Simulation summary

* (10-1) Gd2Si2O7 surface (P21/c): r2SCAN E_surf 0.73 J/m²